First-principles data

* Hf2PdAg (Fm-3m): MACE-MPA-0 (machine-learned potential) cell volume per atom 19.2 Å³/atom
* BaSrMg2 (P4/mmm): DFT-PBEsol cell volume per atom 37.1 Å³/atom
* ZrNiGeSi (Pmn21): AM05 cell volume per atom 14.7 Å³/atom
* Cd2SO (Cm): DFT-PBEsol cell volume per atom 19.9 Å³/atom
* Ba2SrMg2Sb4 (C2/m): r²SCAN+rVV10 cell volume per atom 33.7 Å³/atom
* Ca2SSe (R-3m), -1.5% biaxial strain in the (0001) plane: OFR2 cell volume per atom 23.4 Å³/atom
* MnGaP2O8 (C2): DFT-r2SCAN cell volume per atom 13.5 Å³/atom
* B20 PtAl (P213): HISS cell volume per atom 14.3 Å³/atom
* Na2HgSiS4 (I-42m): DFT-HSE06 cell volume per atom 24.4 Å³/atom
* In2Ga2Te5Se (Cm): PET-OMat-S+D3(BJ) (machine-learned potential) cell volume per atom 30.5 Å³/atom
* TiV2MoO6 (R3), -1.2% equibiaxial strain in (11-20): PET-OMat-S (machine-learned potential) cell volume per atom 11.1 Å³/atom
* Mg2CdZnSe4 (I-42m): DFT-PBEsol cell volume per atom 25.6 Å³/atom